Within rev-vdW-DF2//r2SCAN+rVV10, the reaction O-H* + O-Sn(OH)3* → (O)2Sn(OH)2* + H2O (condensation; following O-H* + SnCl4 → O-SnCl3* + HCl and then O-SnCl3* + H2O → O-SnCl2(OH)* + HCl and then O-SnCl2(OH)* + H2O → O-SnCl(OH)2* + HCl and then O-SnCl(OH)2* + H2O → O-Sn(OH)3* + HCl; the grafted Sn is bonded to one O and one OH of the surface) on a-SiO2 at a surface coverage of 4.1 OH/nm² (cell area 1.45 nm²) (remark: not checked against measurements; one patch of a glass that a learned potential made) is found to have an activation barrier of 0.24 eV, a reverse barrier (from the adsorbed products) of 0.61 eV and an overall barrier (largest rise from any state to a later one, desorption included) of 0.78 eV.
The reaction SiH3* → SiH2* + H* (decomposition of an adsorbed fragment; the group's H moves to a surface Si atom that is two bonds from its site) at the two atoms of one dimer (Si-SiH3 and Si-H) on otherwise clean Si(001)-2×1 under +3.0% in-plane strain (2.51 nm² supercell) was studied in RPBE//r2SCAN+rVV10 (remark: r2SCAN+rVV10 missed its lab check on barriers; a bare dimer is flat rather than buckled in some state; a spin crossing wasn't calculated; on this stretched face a flat dimer may be lower), where its activation barrier (largest rise from a minimum to a saddle) equals 1.12 eV.
The reaction N-SiBr3* + NH3 → N-SiBr2(NH2)* + HBr (co-reactant's ligand exchange; following N-H* + SiBr4 → N-SiBr3* + HBr; the grafted Si is bonded to one NH of the surface) on β-Si3N4(0001) terminated with 6.0 NH2 and 6.0 NH groups per nm² (cell area 1.50 nm²) was studied in r2SCAN+rVV10 (remark: this method missed its lab check on barriers), where its activation barrier (from the adsorbed state) equals 0.60 eV, its transition-state energy (relative to the separated reactants) equals 0.15 eV, its reverse barrier (from an intermediate) equals 0.51 eV and its overall barrier (largest rise from any state to a later one, desorption included) equals 0.72 eV.
The reaction AlMe2(OiPr) → AlMe(OiPr)* + Me* (dissociative adsorption) on bare α-Al2O3(0001) (1.37 nm² cell) was studied in r2SCAN+rVV10 (remark: this method missed its lab check on barriers; no saddle was found; the barrier from the intact adsorbed state is unknown), where its activation barrier (from the start of the path) equals 0.00 eV.
Within rev-vdW-DF2//r2SCAN+rVV10, the reaction Ge-H* + ZnEt2 → Ge-Et* + ZnHEt (ligand's swap with surface hydrogen) on Ge(100)-(2×1), with one H on each dimer atom (1.28 nm² cell) (remark: not checked against measurements) is found to have an activation barrier (from the adsorbed state) of 1.31 eV, a transition-state energy (relative to the separated reactants) of 0.85 eV, a reverse barrier (from the adsorbed products) of 1.45 eV and an overall barrier (largest rise from any state to a later one, desorption included) of 1.31 eV.
The etch step (*Si)2CH2 → the surface without it + CH2(g) (CH2 leaving; once the site has reacted with 1 H2) on H-terminated 4H-SiC(000-1), one H per top C atom (0.98 nm² supercell) was studied in r2SCAN+rVV10 (remark: this method missed its lab check on barriers; a spin crossing wasn't calculated; no saddle was found; on the hexagonally stacked one of this polytype's two terraces), where its activation barrier equals 4.53 eV.
Within PBE0-D3(BJ) on r2SCAN+rVV10 geometries, the reaction Sn-O + H2O → Sn-OH + H-O of one molecule with one Sn-O bond in ZnSnO3 in non-crystalline form (for the bond with the lowest-lying transition state identified) (remark: barely checked against measurements; a learned potential made the glass; probably about 0.2 eV too low, to judge by coupled cluster on molecules; the search is unsure in glasses with a metal; the molecule may have easier ways to react; the attacked bond doesn't fully break) is found to have an activation barrier (from the molecule's lowest state beside the bond) of 0.77 eV.